- ordered In$_{0.25}$Al$_{0.75}$P$_{0.75}$Sb$_{0.25}$ (space group Pmm2), biaxially strained by +3% in the (001) plane: PET-OMAD-S (machine-learned potential) strain energy 11.07 meV per atom, average in-plane stress (tensile positive) 2.484 GPa
- ordered Mg$_{0.5}$Zn$_{0.5}$Ti (space group P4mm): vdW-DF2 mean atomic volume 18.1 Å^3/atom
- ordered Ta$_{0.8}$Nb$_{0.2}$W (space group P4/mmm): r²SCAN (remark: without LO-TO splitting) highest Γ-point phonon frequency 244 cm^-1
- NbCd$_{2}$Ag (space group P4/mmm): HSE lowest q = 0 optical phonon frequency ν$_{opt}$ (minus sign if imaginary) 83.01 cm^-1